First-principles data

A (001) film of Sn6Pd4La (~10 Å thick, indexed on the ordered crystal's axes) was studied in optB88-vdW (remark: doubtful), where its electronic DOS in a window of about ±0.2 eV centered on the Fermi energy equals 0.408 states/eV per atom. The (100) surface of BaAgSn (space group P4/nmm) (12.2 Å film) was studied in BEEF-vdW (remark: doubtful), where its electronic DOS in a window of about ±0.2 eV centered on the Fermi energy equals 0.566 states/eV per atom. the ZnRh2Sr (11-20) surface (space group R-3m) (10.9 Å slab) was studied in DFT-PBEsol, where its electronic DOS in a window of about ±0.2 eV centered on the Fermi energy equals 0.939 states/eV per atom. the Pt4IrSc5 (110) surface (space group P4/mmm) (9.3 Å slab) was studied in DFT-HSE06, where its electronic DOS in a window of about ±0.2 eV centered on the Fermi energy equals 0.349 states/eV per atom. Pt2RhTi3 (space group P4/mmm) was studied in DFT-HSE06, where its electronic DOS in a window of about ±0.2 eV centered on the Fermi energy equals 0.786 states/eV per atom. The (100) surface of AuAg8 (space group I4/mmm) (17.2 Å film) was studied in DFT-r2SCAN, where its electronic DOS in a window of about ±0.2 eV centered on the Fermi energy equals 0.318 states/eV per atom. The (110) surface of ScZr4Cu (space group P4/mmm) (6.7 Å film) was studied in DFT-r2SCAN, where its electronic DOS in a window of about ±0.2 eV centered on the Fermi energy equals 1.531 states/eV per atom. the Ta2Ge (101) surface (space group I4/mcm) (8.0 Å slab) was studied in DFT-HSE06, where its electronic DOS in a window of about ±0.2 eV centered on the Fermi energy equals 0.573 states/eV per atom. Within WC, a (001) film of Ag2Cu3Al (about 13 Å thick (on the ordered crystal's own axes)) is found to have an electronic DOS in a window of about ±0.2 eV centered on the Fermi energy of 0.290 states/eV per atom. Within DFT-PBEsol, the (11-20) surface of Hf4ZnInC2 (space group P-6m2) (6.5 Å film) is found to have an electronic DOS in a window of about ±0.2 eV centered on the Fermi energy of 0.653 states/eV per atom. The (11-20) surface of Sc4IrCoNi2 (space group R-3m) (11.1 Å film) was studied in DFT-PBEsol, where its electronic DOS in a window of about ±0.2 eV centered on the Fermi energy equals 0.608 states/eV per atom. Within HSE12s, the Pt3Co2 (110) surface (space group I4/mmm) (7.6 Å slab) is found to have an electronic DOS in a window of about ±0.2 eV centered on the Fermi energy of 0.248 states/eV per atom, a spin polarisation of the electronic states near the Fermi level of -5.12 % and a largest local spin magnetic moment μ_spin of 2.697 Bohr magnetons.